At the HSE06 level, H-decorated O vacancy near the interface of amorphous Hf0.5Zr0.5O2 on amorphous SiO2 (in the amorphous Hf0.5Zr0.5O2, 1.2 Å away from interface 1) (remark: one site in one model; a nearby site is lower; a lower state of another sort isn't counted; a lower structure may be missing; the passivant doesn't stay bonded at the defect; includes a wider rearrangement of the stack; not checked against measurements) shows an Eb(H) referenced to H interstitial 4.5 Å inside a-Hf0.5Zr0.5O2, bound > 0, EF = EV of a-Hf0.5Zr0.5O2 of -0.29 eV and a binding energy of H relative to interstitial H at 4.5 Å into the amorphous Hf0.5Zr0.5O2, positive for bound, EF at the a-Hf0.5Zr0.5O2 midgap of -0.04 eV.